Calculated properties

1. Ag2CdGeSeTe3 (Cm), +2% uniaxial strain along [100], other dimensions held: HSE06 calculated energy gap 0.6 eV
2. AuCa₂Ga₃ (Cm): SG4 calculated energy gap 0.0 eV
3. GeO₄Ti (Cmmm): GLLB-SC calculated energy gap 3.1 eV
4. ordered BaGaTa₀.₅Nb₀.₅O₅ (P1̄), +1.2% (001) biaxial strain: LDA calculated energy gap 3.1 eV
5. CHfN₃Nb₃ (P4mm): HISS calculated energy gap 0.0 eV
6. 1T-platinum disulfide (P3̄m1), shear strain of +1.12% between the [11̄00] and [0001] directions: M05-2X calculated energy gap 3.2 eV; vs measured: unstrained PtS2 (P-3m1): band gap = 0.95 eV (layer-type structure)
7. ZnCdGa4O8 (C2/m), +1.2% shear strain between [001] and [010]: evGW0@r2SCAN calculated energy gap 3.0 eV
8. Br₃Cd (C2): DD-PBE0 calculated energy gap 4.4 eV
9. PdZr₂ (I4/mmm), lattice parameters set to Ti₂Pd values: HSE06 calculated energy gap 0.0 eV
10. ordered Sn₀.₂Ge₀.₈S₀.₄Se₀.₆ (R3m): LDA calculated energy gap 0.3 eV
11. AcLaS₂Se₂Tl₂ (P2/m): HSE06 calculated energy gap 2.6 eV
12. AlS (P63/mmc), at 6 GPa: r2SCAN+D3(BJ) calculated energy gap 1.4 eV
13. AsFrNa₂S₄ (I4̄2m), +0.75% (100) biaxial strain: r2SCANh calculated energy gap 3.2 eV
14. SbO2At (Cmcm), +2% biaxial strain in the (001) plane: optB86b-vdW calculated energy gap 0.0 eV
15. ordered Ba₂Sn₀.₅Si₀.₅Se₄ (Pm): HSE06 calculated energy gap 2.6 eV
16. AsB₄P₂Sb (R3m): HSE06 calculated energy gap 1.0 eV
17. AlN₃Sc₂ (Immm): LDA calculated energy gap 0.3 eV
18. ordered Cd₀.₇₅Zn₀.₂₅Se₀.₇₅Te₀.₂₅ (Pm), -2.4% equibiaxial strain in (010), other strain components zero: r2SCAN+SOC calculated energy gap 1.2 eV
19. CuSiSn₂Sr (I4mm): HSE06 calculated energy gap 0.0 eV
20. PdSb₂Zn (P3̄m1): AM05 calculated energy gap 0.0 eV
21. VO2 (P63mc): rVV10+SOC calculated energy gap 0.0 eV; vs measured: VO2 (phase not stated): band gap = 0.6 eV (insulating phase)
22. Co₂Cu₃Ti₃ (P6̄2m): SG4 calculated energy gap 0.0 eV
23. Cu₂GeSe₃TeZn (Cm): WC calculated energy gap 0.0 eV
24. AlHKP (P6₃mc): HSE06 calculated energy gap 3.1 eV
25. chromium dinitride (P6̄m2): B3PW91 calculated energy gap 1.3 eV
26. FrLiZnPo2 (I-4m2): HISS calculated energy gap 1.5 eV
27. CsCdTlCl6 (P312), +1.5% biaxial strain in the (0001) plane: r2SCAN calculated energy gap 2.8 eV
28. InS₂Sc (P6₃/mmc): TM calculated energy gap 0.4 eV
29. AlPt₂Sr₂ (Immm): HSE06 calculated energy gap 0.0 eV
30. C₂SiTi (R3m): PBEsol calculated energy gap 1.0 eV
31. AlBCu₂Se₄ (I4̄), ε_[001] = -1.5%, uniaxial: GW (G₀W₀@r2SCAN) calculated energy gap 2.2 eV
32. Rb2CaCl2I2 (I4/mmm), +1% biaxial strain in the (001) plane: DD-RSH-CAM calculated energy gap 6.8 eV